Calculations on trigonal Ti2AgCu3(11-20) surface [P3m1, no. 156] (slab thickness = 5.4 Å) with HSE06 yield a vacuum work function of 3.53 eV.
With EV93, we obtain for trigonal BaMnP2Se8 [P-3, no. 147] (remark: doubtful: the gap is so narrow that the bands may be inverted) a hole eff. mass (directional harmonic avg.) of 0.938 m_0.
Calculations on a Mn dopant on an Al site in B2 RuAl [Pm-3m, no. 221] (1/16 substitution) with PET-OMat-S (machine-learned potential) yield a substitution energy E_sub of 0.88 eV.
With r2SCAN, we obtain for a neutral N monovacancy in pyrite-type SnN2 (periodic cell with 24 atoms) (remark: doubtful) a net spin magnetization integrated over the cell of 0.314 μ_B and a largest single-site spin moment (m_max) of 0.060 μ_B.
With r2SCAN, we obtain for a S dopant on a Cl site (site 2 of 2) in tetragonal ordered AgCl0.75Br0.25 [I-42m, no. 121] (1/12 substitution) (remark: doubtful) a net spin magnetization integrated over the cell of 0.333 μ_B and a largest single-site spin moment (m_max) of 0.099 μ_B.
With SevenNet-0 (machine-learned potential), we obtain for trigonal Ti2SnO6 [P-31m, no. 162] a G_Hill of 88.25 GPa, a Young's modulus (Voigt–Reuss–Hill average) of 229.6 GPa, a single-crystal elastic constant C11 of 319.3 GPa, a single-crystal elastic constant C12 of 144.9 GPa, a single-crystal elastic constant C13 of 141.2 GPa and a single-crystal elastic constant C33 of 250.9 GPa.
Calculations on orthorhombic Ru3Ir [Pmmn, no. 59] with MS-B86bl yield a N(E) within ~0.2 eV of EF of 0.798 states/eV per atom.
With HSE06, we obtain for tetragonal Fe4Pd5 [I4/mmm, no. 139] a N(E) within ~0.4 eV of EF of 0.377 states/eV per atom, a spin polarisation of the electronic states near the Fermi level of -44.31 % and a largest single-site spin moment (m_max) of 3.555 μ_B.
With DD-r2SCANH, we obtain for orthorhombic RbSc2F7 [Cmmm, no. 65] a theoretical bandgap energy of 11.50 eV.
Calculations on a neutral Cs monovacancy in monoclinic CsNaHgTe2 [C2/m, no. 12] (periodic cell with 30 atoms) with HISS yield a theoretical widest DOS gap near the Fermi level EF of 2.420 eV, a net spin magnetization integrated over the cell of 1 μ_B and a largest single-site spin moment (m_max) of 0.140 μ_B.
Calculations on a Mg dopant on a Ga site (site 2 of 7) in monoclinic ordered In0.125Ga0.875N [Pm, no. 6] (1/14 substitution) with HSE06 yield a theoretical widest DOS gap near the Fermi level EF of 2.583 eV and a theoretical HOMO-LUMO gap of 0.000 eV.
With PBEsol, we obtain for hexagonal Ta2Co3Si(10-10) surface [P63/mmc, no. 194] (slab thickness = 8.3 Å) a vacuum work function of 4.60 eV.
Calculations on hexagonal SrHSBr [P63mc, no. 186] with HSE06 yield a theoretical Eg^dir of 5.157 eV.
Calculations on a neutral Ga monovacancy (site 2 of 2) in hexagonal Ga2AlSb3 [P63mc, no. 186] (36-atom simulation cell, with respect to the elemental phases) with r2SCAN (remark: doubtful) yield an E_f of 2.54 eV.
With PBEsol, we obtain for monoclinic Ta2RuSi2 [C2/m, no. 12] (remark: without LO-TO splitting) a highest phonon wavenumber at q = 0 (without LO–TO splitting) of 497 cm⁻¹.
With PET-OMat-S (machine-learned potential), we obtain for the (101) surface of Cu4As [I4/m] (9.3 Å film) a γ_surf of 1.13 J/m².
Calculations on a neutral Ta-on-Nb antisite defect (next to 3 Nb and 5 Ta) in monoclinic Ta3Nb8 [C2/m, no. 12] (periodic cell with 33 atoms) with r2SCAN yield an average outward breathing displacement of the defect's nearest neighbours of 0.009 Å and a maximum change in position of a host atom of 0.020 Å.
Calculations on ScAgGa [P-62m] with MACE-MPA-0 (machine-learned potential) yield a K0 of 79 GPa.
With r2SCAN, we obtain for In substituting for Au in YAu2 [I4/mmm] (1 in 18) a substitution energy E_sub of 0.88 eV.
With HSE06, we obtain for hexagonal ScPdP(10-10) surface [P-62m, no. 189] (slab thickness = 17.0 Å) a vacuum work function of 2.73 eV.
With PBEsol, we obtain for tetragonal TaCo2Ni(100) surface [I-4m2, no. 119] (slab thickness = 3.6 Å) a γ_surf of 3.02 J/m².
With EV93, we obtain for rhombohedral InSnI3(0001) surface [R-3, no. 148] (slab thickness = 7.8 Å) a theoretical Eg^dir of 2.244 eV.
Calculations on the (110) surface of MnIr4 [I4/m] (8.5 Å film) with HSE06 (remark: not the ground state) yield a theoretical bandgap energy of 0.00 eV.
With r2SCAN, we obtain for a neutral P monovacancy in orthorhombic Ga3PAs2 [C222, no. 21] (periodic cell with 24 atoms) an average outward breathing displacement of the defect's nearest neighbours of -0.099 Å and a maximum change in position of a host atom of 0.436 Å.
With vdW-DF-C09, we obtain for a 2D form of hexagonal CaC12 [P6/mmm, no. 191] (2 ML) a N(E) within ~0.2 eV of EF of 0.185 states/eV per atom.
Calculations on a neutral Si interstitial in Si13C [Imm2] (28-atom cell, C-rich) with LAK (remark: doubtful: it includes the strain energy of another functional's geometry) yield an E_f of 2.20 eV.
With HSE06, we obtain for a Cl dopant on a Te site (next to 3 As and 3 Sn) in trigonal Sn2As2Te5 [P-3m1, no. 164] (1/20 substitution) a theoretical HOMO-LUMO gap of 0.000 eV.
With PBEsol, we obtain for a Br dopant on a Te site in cubic Nb3Te [Pm-3n, no. 223] (1/16 substitution) a N(E) within ~0.4 eV of EF of 0.537 states/eV per atom.
Calculations on a Na dopant on a Mg site (site 1 of 3) in monoclinic ordered Mg0.75Zn0.25O [Cm, no. 8] (1/12 substitution) with r2SCAN yield a theoretical widest DOS gap near the Fermi level EF of 3.031 eV and a theoretical HOMO-LUMO gap of 0.000 eV.
With PET-MAD-S 1.6 (machine-learned potential), we obtain for a Sn dopant on an Al site in orthorhombic Mo5RuAgAl [Pmm2, no. 25] (1/4 substitution) a substitution energy E_sub of 1.48 eV.
Calculations on rhombohedral TiCu2Al4(11-20) surface [R3m, no. 160] (slab thickness = 7.0 Å) with HSE06 (remark: doubtful: it includes the strain energy of another functional's geometry) yield a γ_surf of 1.25 J/m².
Calculations on a Pb dopant on a Zn site (site 1 of 2) in 4H-ZnS (1/16 substitution) with HSE06 (remark: doubtful: it includes the strain energy of another functional's geometry) yield a substitution energy E_sub of 2.34 eV.